Computed values

Crystal & Space group & System & Method & Remark & Result \\
\hline
e + HNSi → Si + NH+ + 2e (dissociative ionization, gas phase) & - & parent molecule: iminosilylene & r2SCAN-D4//ωB97X-D3(BJ) & not checked against measurements; a ground state's spin is unsure & minimum energy thermochemically required for the reaction at 0 K 19.94 eV \\
amorphous HfO2 with 6.7 OH per nm² & - & reaction [C5HF6O2]* + HfCp(NMe2)3 → NMe2* + [C5HF6O2]Hf(C5H5)(NMe2)2* (HfCp(NMe2)3 = (cyclopentadienyl)tris(dimethylamido)hafnium) at a full inhibitor layer of hexafluoroacetylacetone (enol) (bound by Hhfac + OH* → C5HO2F6* + H2O; 2.5 per nm²), less one molecule per cell,, 1.19 nm² cell, gas at 10 Pa & transition-state theory on HSE06-D3(BJ)//r2SCAN+rVV10 & not checked against measurements; from a constrained structure, not a true saddle; one patch of a glass that a learned potential made; the reference layer relaxed to a lower form; with estimated vibrations & base-10 logarithm of the unimolecular rate constant from the adsorbed state in s⁻¹ at 250 °C -13.5 \\
In-Ga-Zn oxide (amorphous, 4:1:1 metal atomic ratio) & - & O atom (bonded to 1 In, 1 Ga and 1 Zn at 1.87 to 2.12 Å), undefected host, quenched structure no. 1 & LAK on r2SCAN geometries & such values missed their lab check; a learned potential made the glass & ¹⁷O NMR quadrupolar coupling parameter C_Q 3.86 MHz \\
CuF + F channel of gas-phase CuF$_2$ dissociation & - & - & ωB97M-V//ωB97X-D3(BJ) & not checked against measurements & bond dissociation energy (BDE) at 0 K 3.75 eV \\
Ne–In pair (neutral atoms, isolated) & - & spin treatment: unrestricted, state: lowest found & scalar-relativistic r2SCAN & - & ⟨S^2⟩ at 3 Å separation 0.76 \\
TiO$_2$ in the anatase structure & - & (100) film at -2% biaxial strain, space group Imma, the ideal anatase cell's axes, single domain at 0 K and fixed strain & DFT-PBEsol & the same calculation in r2SCAN+rVV10 missed its lab check & Tr(ε$_{static}$)/3 52.7; static out-of-plane permittivity 87.9; a-axis static dielectric constant 87.9; static ε$_r$ along b 44.0; static dielectric tensor component ε$_{cc}$ 26.2 \\
Ru & P63/mmc & Ca on Ru's site at the I1 stacking fault on (0001) & RPBE on r2SCAN geometries & not checked against measurements; the reference site may not be converged & E$_{seg}$ at the site nearest the fault plane, negative for binding -0.602 eV \\
initially bare Pd(110), after adsorbing 14.0 Cl per nm² & - & 0.86 nm² cell & rev-vdW-DF2//r2SCAN+rVV10 & a rebuilt layer, which a real surface needn't reach; its electronic state is in doubt; r2SCAN+rVV10 missed its lab check on level shifts; r2SCAN+rVV10's magnetism here may be an artefact & work function Φ 6.20 eV; change in work function from the unmodified surface 1.16 eV \\
MoS$_2$ bilayer in the fully eclipsed AA configuration (AbA AbA) & - & P$_⊥$ = 4 GPa, sites bottom → top, anions uppercase & r2SCAN+rVV10 & not checked against measurements & enthalpy relative to AbA BcB stacking 191.61 meV per unit cell; interlayer distance between facing atomic planes 3.328 Å \\
HfN & Fm-3m & dissolved Si, rich limits set by the pure elements or spontaneous vacancies, ignoring other compounds & PBEsol on r2SCAN geometries & not checked against measurements & Hf-rich equilibrium activation enthalpy of interstitial diffusion, with its most stable site as the zero of energy 8.11 eV; N-rich equilibrium activation enthalpy of interstitial diffusion, with its most stable site as the zero of energy 8.41 eV \\
Cl_O in a-In$_2$O$_3$ & - & in place of an O atom that was bonded to four In atoms at 2.09, 2.14, 2.21 and 2.27 Å & DD-PBE0 & a learned potential made the glass; not checked against measurements; one site in one model; a lower form of another sort isn't counted & reaction energy for filling the oxygen vacancy with ½Cl$_2$ (charge state 0 → +1, Fermi level at the CBM, negative if favorable) -1.25 eV; reaction energy for filling the oxygen vacancy with ½Cl$_2$ (charge state +2 → +1, Fermi level at the CBM, negative if favorable) -1.21 eV \\
surface reaction SiI_ads → I_ads + Si_ads on the mixed Co–Si termination of CoSi(100) & - & - & rev-vdW-DF2 & - & Si–I distance in the transition state, breaking bond 4.33 Å; imaginary frequency of the transition state (magnitude, rigid slab) 27 cm⁻¹; net Bader charge on the adsorbate in the activated complex -0.14 e; ZPE difference between transition state and initial state 0.00 eV \\
gas-phase reaction ZrCl3(NH2) → ZrCl3 + NH2 & - & - & a collision-limit estimate on CCSD(T)//PBE0-D3(BJ) & not checked against measurements & log10 of the upper limit to the high-pressure-limit rate constant (s⁻¹) at 200 °C -28.5; log10 of the upper limit to the high-pressure-limit rate constant (s⁻¹) at 300 °C -20.6; log10 of the upper limit to the high-pressure-limit rate constant (s⁻¹) at 400 °C -15.0 \\
disordered RuO2 layer on Ru(0001), with 3.8 OH per nm² (a model of ruthenium's native oxide) & - & reaction MoOCl4 → MoOCl3* + Cl*, 1.57 nm² cell & RPBE//r2SCAN+rVV10 & r2SCAN+rVV10 missed its lab check on barriers; a lower path may exist; a structure isn't fully relaxed; includes a rearrangement of the surface; its electronic state is in doubt; one patch of a glass that a learned potential made & activation energy from the adsorbed state 0.26 eV \\
abstraction reaction WOF$_4$ + H → WOF$_3$ + HF in the gas phase & - & - & ωB97X-D3(BJ) & - & ΔS$_r$(T = 298 K, P = 1 bar) 68.9 J/(mol K); change in zero-point energy on reaction 14.5 kJ/mol \\
bare Mo(110) versus amorphous Si$_3$N$_4$ with 4.3 NH$_2$ and 4.3 NH per nm² & - & initial uptake of bis(cyclopentadienyl)dihydridomolybdenum after the inhibitor acetylacetone (enol) (100 Pa; a layer with a one-molecule gap in each cell wherever it stays), precursor supplied at 10 Pa & transition-state theory on rev-vdW-DF2//r2SCAN+rVV10 (no better than guessing on published processes) & this method missed its lab check on sticking probabilities; first steps on ideal surfaces, not a film's selectivity; one patch of a glass that a learned potential made; the slab has a lower form; this approach missed its lab check on selectivity; uptake on Mo(110) may be too high & log10[uptake rate on Mo(110) / uptake rate on Si$_3$N$_4$] at 150 °C 2.1; log10[uptake rate on Mo(110) / uptake rate on Si$_3$N$_4$] at 250 °C 1.8; log10[uptake rate on Mo(110) / uptake rate on Si$_3$N$_4$] at 350 °C 1.6 \\
aqueous-phase reaction of F⁻ with the tin silicate model cluster Si(OH)$_3$–OSn(OH)$_3$ that breaks the Si–O bond & - & 3 added explicit waters, c(etchant) = 1 mol/L, along the associative path & ωB97M-V/C-PCM//B3LYP-D4 & this method missed its lab check; the metal has fewer neighbors than in many solids, so may react far more easily than its film; the metal may hold too few waters; forms with a further bridge, which can be much lower, were left out & ΔG‡(25 °C, largest rise from reactants or any earlier minimum) 61.3 kJ/mol; decadic logarithm of the Eyring–Polanyi rate per bond in s⁻¹ at 25 °C with etchant at 1 mol dm⁻³ 2.1 \\
non-crystalline Ga-Zn oxide of metal composition Ga:Zn = 1:1 & - & O atom (bonded to 2 Ga and 1 Zn; 2.24 Å from the defect) at an O vacancy holding one H (charge -1; as H on metal; the missing O was bonded to 2 Ga and 2 Zn; nearest metals Zn at 1.9 Å, Ga at 2.1 Å, Ga at 2.1 Å, Zn at 2.2 Å and Zn at 3.2 Å) & HSE06 on r2SCAN geometries & such values missed their lab check; a learned potential made the glass; metals trap two of the electrons, and in HSE06 such forms are almost never as stable as charge +1 & ¹⁷O NMR quadrupolar coupling parameter C_Q 5.69 MHz \\
the gas-phase dissociative electron attachment e⁻ + TiCl(NH2)3 → TiCl(NH2)2⁻ + NH2 & - & - & CCSD(T)//ωB97X-D3(BJ) & not checked against measurements; a large triples correction; a ground state's spin is unsure & minimum energy thermochemically required for the reaction at 0 K 3.25 eV \\
interstitial O in non-crystalline In-Zn oxide of metal ratio In:Zn = 1:1 & - & at a site where it rests at charge 0 as a peroxide ion, with O bonded to Zn at 2.04 Å, In at 2.19 Å, In at 2.21 Å, and O bonded to Zn at 2.16 Å, In at 2.23 Å, Fermi level at the conduction band minimum, against ½O2 & DFT-r2SCAN & a learned potential made the glass; not checked against measurements, and a related check on crystals missed; one site in one model; in a larger cell the conduction band may take its electrons & formation energy in charge state -2 -0.23 eV \\
indium gallium zinc oxide & #10 & Sn$_\text{Ga}$–O$_\text{i}$ complex, Ga and Zn ordered in rows, charge -1, Cs symmetry, local vibrational mode: the highest of 2 found about its light atoms, mainly a stretch of Sn-O & DFT-r2SCAN & its lab check passed, but had no case like this; further local modes may be missing & harmonic wavenumber shift Δν on substituting ¹⁸O for ¹⁶O at the defect's oxygen site -19.2 cm⁻¹ \\
clean (001)-oriented C54 TiSi$_2$ surface & - & surface Ti atom (bonded to 2 H and 8 Si, and to C of the adsorbate; level with the adsorbate-free surface's top heavy atom) beside reacted Sn(NMe2)4 (split into C2H6NSn (on Si and Ti), 2 × C2H6N (on Ti) and C2H6N (on Si)), adsorbed at a surface density of 0.64 × 10¹⁴ per cm² & r2SCAN ΔSCF on r2SCAN+rVV10 geometries & its lab check passed, but had no case like this; the thin slab distorts; the surface is metastable, as it has a lower form; other products may be lower & ΔE$_B$(Ti 2p3/2) relative to the substrate line 0.50 eV; initial-state component of the Ti 2p3/2 binding energy shift with respect to the substrate line 0.86 eV; Ti 2p3/2 XPS shift due to final-state effects, measured from the substrate's own peak -0.36 eV \\
α-quartz SiO2 & P3221 & interstitial N, charge 0, spin 1/2, about C1 symmetry, nucleus: N with 1 O at 1.31 Å and 2 Si at 1.74 Å, part of the defect, 1.31 Å from the atom with the most spin & r2SCAN on HSE06 geometries & in a test radical the isotropic part was over 25% off the all-electron value & isotropic ¹⁴N hfcc 19.0 MHz; dipolar hyperfine coupling T of ¹⁴N (A∥ = A$_{iso}$ + 2T) 20.2 MHz \\
gaseous [AlMe2Cl]2 & - & name: chlorodimethylaluminium dimer & r2SCAN-D4//ωB97X-D3(BJ) & - & IE_ad 8.62 eV \\